Calculations on CdInAlO₄ (No. 160) with PBEsol+D3(BJ) yield a calculated Eg of 0.82 eV.
With GW (G0W0 from PBE), we obtain for ZrTi₃O₈ (No. 121) a calculated Eg of 3.96 eV.